Calculated properties

Mo4C3Si (Pmm2)
functional: rev-vdW-DF2
density of states within about 0.2 eV of the Fermi level: 0.351 states/eV per atom

LaRhNi (Imma)
functional: PBEsol
density of states within about 0.2 eV of the Fermi level: 0.660 states/eV per atom
shear modulus (Hill average): 38.21 GPa
Young's modulus (Hill average): 104.8 GPa
Drude plasma energy (mean over directions): 3.451 eV
resistivity times mean free path, ρλ (mean over directions): 14.18 10⁻¹⁶ Ω m²
Poisson's ratio (Hill average): 0.372